Simulation summary

B_{Si}–F_{i} in alpha-quartz silica in #154 (charge -1, spin 1/2, about C1 symmetry, nucleus: O with 2 Si at 1.66 to 1.84 Å, part of the defect and with the most spin) was studied in r2SCAN on HSE06 geometries (remark: the sign means little, as η is near 1), where its eQV_zz/h at the ¹⁷O nucleus equals -7.72 MHz. Within r2SCAN on HSE06 geometries, the Co_{Hf} defect in monoclinic hafnium oxide (charge +2, spin 3/2, about C1 symmetry, nucleus: O with 1 Co at 1.84 Å and 2 Hf at 2.11 to 2.15 Å, 1.84 Å from the atom with the most spin) (remark: a lower, rearranged state exists; the ground state is unsure) is found to have an eQV_zz/h at the ¹⁷O nucleus of -6.74 MHz and a spin-up minus spin-down electron count in the atom's Voronoi cell of 0.063 electrons. Within r2SCAN on HSE06 geometries, N_{O}–V_{O} in sapphire (alumina) (charge +2, spin 1/2, about C1 symmetry, nucleus: O with 4 Al at 1.83 to 2.02 Å, 2.6 Å from the atom with the most spin) is found to have an eQV_zz/h at the ¹⁷O nucleus of 2.40 MHz and a spin-up minus spin-down electron count in the atom's Voronoi cell of 0.036 electrons.